Simulation summary

| Crystal | Space group | Case | Method | Remark | Result |
|---|---|---|---|---|---|
| monoclinic hafnium dioxide | - | vanadium on the Hf site, most stable geometry for each charge state | DD-r2SCAN | not checked against measurements | lowest principal value of the elastic dipole (positive if it expands the crystal) (charge +1, Fermi level at the valence band top) -16.1 eV; middle principal value of the elastic dipole (positive if it expands the crystal) (charge +1, Fermi level at the valence band top) -7.4 eV; highest principal value of the elastic dipole (positive if it expands the crystal) (charge +1, Fermi level at the valence band top) 1.7 eV |
| α-aluminium oxide | R-3c, rhombohedral | Hg on the Al site, most stable geometry for each charge state | DFT (r2SCAN) | not checked against measurements | lowest principal value of the elastic dipole (positive if it expands the crystal) (charge -1, Fermi level at the valence band top) 11.8 eV; middle principal value of the elastic dipole (positive if it expands the crystal) (charge -1, Fermi level at the valence band top) 29.1 eV; highest principal value of the elastic dipole (positive if it expands the crystal) (charge -1, Fermi level at the valence band top) 29.1 eV |
| ordered Hf0.5Zr0.5O2 | Pc, monoclinic | O self-interstitial complexed with the H interstitial, chemically ordered alloy, most stable configuration at every charge state | hybrid DFT (HSE06) | not checked against measurements | lowest principal value of the elastic dipole (positive if it expands the crystal) (charge -3, Fermi level at the valence band top) 1.9 eV; middle principal value of the elastic dipole (positive if it expands the crystal) (charge -3, Fermi level at the valence band top) 17.5 eV; highest principal value of the elastic dipole (positive if it expands the crystal) (charge -3, Fermi level at the valence band top) 26.9 eV |
| C | Fd-3m | Os on C's site, in its lowest form at each charge | DD-r2SCAN | - | lowest principal value of the elastic dipole (positive if it expands the crystal) (charge -1, Fermi level at the valence band top) 40.5 eV; middle principal value of the elastic dipole (positive if it expands the crystal) (charge -1, Fermi level at the valence band top) 40.5 eV; highest principal value of the elastic dipole (positive if it expands the crystal) (charge -1, Fermi level at the valence band top) 46.5 eV |